Simulation summary

InGaZnO4 with an amorphous structure, O atom (neighbours Ga at 1.79 Å (which has 3 O), In at 2.08 Å (5 O), In at 2.21 Å (6 O); 2.58 Å from the defect) at an O vacancy (charge +1; the missing O was bonded to 1 In, 1 Ga and 1 Zn; nearest metals Ga at 1.8 Å, In at 2.1 Å, Zn at 2.7 Å, Zn at 3.0 Å and Ga at 3.4 Å)
functional: LAK on r2SCAN geometries
remark: a learned potential made the glass; this form is never the stable one in HSE06
atomic s spin population ρs in the PAW sphere: 0.008 electrons
spin-up minus spin-down p occupancy of the atom's PAW sphere: 0.086 electrons